Calculated properties

* Ca1 Te4 Tm2 (space group P2/m, No. 10): r2SCAN+rVV10 (remark: 4f moments left out) net spin moment 0.00 Bohr magnetons per atom
* B2 Ge1 O6 Sr1 (space group R-3, No. 148): r2SCAN K_0 131 GPa
* Ca4 O32 Tc1 V8 Zr3 (space group Fmm2, No. 42): HSEsol enthalpy of formation -2.81 eV/atom
* inverse Heusler Mn2RuSi (space group F-43m, No. 216): r2SCAN energy cost of the most favourable interchange of two atoms of different species -0.12 eV